Within r²SCAN, against HSE06's band edges, a N interstitial in monoclinic Sn3GeO5 (P2_1) is found to have an energy separation between the deepest defect level and the nearest band edge of 1.11 eV.
Pb on the Bi site in monoclinic bismuth disulfide (C2/m) was studied in r²SCAN+rVV10, against HSE06's band edges, where its energy separation between the deepest defect level and the nearest band edge equals 0.15 eV, its donor energy level below the bottom of the conduction band equals 1.55 eV and its EA − EV of the dopant equals 0.15 eV.
Within r²SCAN, against HSE06's band edges, a Cu interstitial in hexagonal InAlO3 (P6_3/mmc) is found to have an energy separation between the deepest defect level and the nearest band edge of 1.45 eV.
Within r²SCAN+rVV10, against HSE06's band edges, Sb on the Te site in defect chalcopyrite HgIn2Te4 is found to have an energy separation between the deepest defect level and the nearest band edge of 0.33 eV, a donor energy level below the bottom of the conduction band of 1.21 eV and an EA − EV of the dopant of 0.33 eV.
Within r²SCAN+rVV10, against HSE06's band edges, Cl on S's site in SiSeS (P21/c) is found to have an energy separation between the deepest defect level and the nearest band edge of 1.78 eV, an EC − ED of the dopant of 1.91 eV and an acceptor ionisation energy (EA − EV) of 2.54 eV.
Within r²SCAN, against HSE06's band edges, Zn on the Ga site in monoclinic calcium thiogallate (P2_1/c) is found to have an energy separation between the deepest defect level and the nearest band edge of 0.93 eV, an acceptor ionisation energy (EA − EV) of 0.93 eV, a classical barrier for nonradiative carrier capture of 1.28 eV and an E_peak of the acceptor emission of 1.90 eV.
A Fe interstitial in velikite (Cu2HgSnS4) was studied in r²SCAN, against HSE06's band edges, where its energy separation between the deepest defect level and the nearest band edge equals 0.29 eV.
Within r²SCAN+rVV10, against HSE06's band edges, Ge on the As site in rhombohedral ZnInAsSe (R3m) is found to have an energy separation between the deepest defect level and the nearest band edge of 0.23 eV, an acceptor ionisation energy (EA − EV) of 0.23 eV, a classical barrier for nonradiative carrier capture of 0.70 eV and an E_peak of the acceptor emission of 0.64 eV.
Within r²SCAN, against HSE06's band edges, a Be interstitial in monoclinic Ga4TiO8 (C2/m) is found to have an energy separation between the deepest defect level and the nearest band edge of 0.70 eV.
A Fe interstitial in thortveitite-type indium disilicate was studied in r²SCAN, against HSE06's band edges, where its energy separation between the deepest defect level and the nearest band edge equals 1.37 eV.
Interstitial Ru in dehydroxylated pyrophyllite (Al2Si4O11) (P-1) was studied in r²SCAN+rVV10, against HSE06's band edges, where its energy separation between the deepest defect level and the nearest band edge equals 2.11 eV, its donor energy level below the bottom of the conduction band equals 2.11 eV and its acceptor ionisation energy (EA − EV) equals 4.01 eV.
Within r²SCAN+rVV10, against HSE06's band edges, Na on Cd's site in Cd5SeS4 (R3m) is found to have an energy separation between the deepest defect level and the nearest band edge of 0.45 eV and an EA − EV of the dopant of 0.45 eV.
A Ga interstitial in orthorhombic perovskite YGaO3 was studied in r²SCAN, against HSE06's band edges, where its energy separation between the deepest defect level and the nearest band edge equals 2.04 eV.
Within r²SCAN+rVV10, against HSE06's band edges, a N interstitial in rhombohedral BiSbTe3 (R3m) is found to have an energy separation between the deepest defect level and the nearest band edge of 0.19 eV.
Within r²SCAN+rVV10, against HSE06's band edges, As on the Se site in orthorhombic HgZn3Se4 (Pmn2_1) is found to have an energy separation between the deepest defect level and the nearest band edge of 0.39 eV and an acceptor ionisation energy (EA − EV) of 0.39 eV.
Within r²SCAN+rVV10, against HSE06's band edges, interstitial H in Ga4SbAs3 (P-43m) is found to have an energy separation between the deepest defect level and the nearest band edge of 0.27 eV, a donor energy level below the bottom of the conduction band of 0.27 eV, an acceptor ionisation energy (EA − EV) of 0.56 eV and a defect formation energy of interstitial hydrogen in the +1 charge state for EF at the top of the valence band of 1.51 eV.